DFT results

* WBi2O6 (space group No. 41), +2% (100) biaxial strain: vdW-DF3-opt1 effective mass of electrons 0.99 mₑ
* RhLi3H6 (space group No. 12): MS1 effective mass of electrons 0.98 mₑ
* In2K3Br5 (space group No. 139): r2SCAN meta-GGA effective mass of electrons 0.36 mₑ
* MgHfO3 (space group P4mm): rev-vdW-DF2 effective mass of electrons 0.40 mₑ
* ordered ZnS0.25Se0.5Te0.25 (space group No. 25), at 2 GPa: mBJ effective mass of electrons 0.20 mₑ
* SnPb5S3Te3 (space group No. 156), -2.4% [0001] uniaxial strain: GLLB-SC effective mass of electrons 0.22 mₑ
* baddeleyite-type TiO2 (space group No. 14), +1% [010] uniaxial strain: GLLB-SC (remark: doubtful) effective mass of electrons 2.29 mₑ [experiment: unstrained TiO2 (anatase, I41/amd): electron mass = 1 m_e (approximate)]
* ordered In0.5Al0.5P0.5As0.5 (space group No. 156), +1.5% [1-100] uniaxial strain: MGGAC effective mass of electrons 0.41 mₑ